Calculations on Co incorporated on the In sublattice in bixbyite In2O3 (charge -1, spin 3/2, on the In site with 6 O at a mean 2.19 Å, about C2 symmetry, nucleus: In with 6 O at 2.11 to 2.25 Å, 3.83 Å from the atom with the most spin, mean of 2 alike) with r²SCAN on HSE06 geometries yield a quadrupole coupling eQVzz/h of ¹¹⁵In of 126 MHz and a net spin on the atom (in its Voronoi cell) of 0.002 electrons.